Q: What does HSE06 give for a complex of Te at a substitutional site and In at a substitutional site in diamond cubic silicon (charge 0, spin 1/2, about C3v symmetry, nucleus: Si with 4 Si at 2.35 to 2.36 Å, 5.77 Å from the atom with the most spin, mean of 6 alike) (remark: the cell is far too small for this state; the isotropic part lacks core polarization)?
A: The ²⁹Si Fermi contact term is -21.9 MHz and the ²⁹Si anisotropic hyperfine parameter b (with A∥ = a + 2b) is -0.35 MHz.

Q: What does r²SCAN on HSE06 geometries give for a complex of Ti replacing Si and O replacing C in 4H-silicon carbide in No. 186 (4H polytype, charge +1, spin 1/2, on the hexagonal site of C and the quasi-cubic site of Si, about Cs symmetry, nucleus: Si with 4 C at 1.83 to 1.91 Å, 3.11 Å from the atom with the most spin, mean of 2 alike) (remark: the isotropic part lacks core polarization)?
A: The ²⁹Si Fermi contact term is -28.9 MHz and the ²⁹Si anisotropic hyperfine parameter b (with A∥ = a + 2b) is -1.27 MHz.